Simulation summary

Q: What does r2SCAN+rVV10 give for an isolated slab with 8 metal-atom layers built from bulk non-polar Pbcn Hf$_{0.5}$Zr$_{0.5}$O$_2$ in the (011) orientation (indexed on a 4.9 × 5.7 × 5.2 Å cell, Hf and Zr in alternate planes, with 2 H2O taken up on each face per 38 Å² cell) (remark: not checked against measurements; it may have no barrier to the lower form; sensitive to the arrangement of H; only metastable)?
A: The average M–O_2c bond length at the lower-vacuum-level surface is 1.99 Å, the average net charge from Bader partitioning for oxygen bonded to 2 cations at the surface with the lower vacuum energy level is -1.28 e, the average M–O_3c bond length at the lower-vacuum-level surface is 2.13 Å, the average net charge from Bader partitioning for oxygen bonded to 3 cations at the surface with the lower vacuum energy level is -1.34 e, the avg. bond length of OH bound to 1 cation (lower-E$_{vac}$ face) is 1.99 Å and the mean Bader charge on OH coordinated to 1 cation on the lower-vacuum-level side is -0.66 e.